Computed values

GGA-PBEsol run on α-cristobalite SiO2(101) surface with 4.9 single silanol groups per nm², band of the O-H stretch of weakly hydrogen-bonded OH bonded to Si (the lower in wavenumber of 2 such; one mode per cell) at the reacting site before the step O-HfI3* + H2O → O-HfI2(OH)* + HI (earlier: HfI4 binds at O-H and loses I as HI), 1.6 nm² surface cell (remark: not checked against measurements) finished: absolute IR intensity A per cell (E-field perpendicular to the surface) = 230 km/mol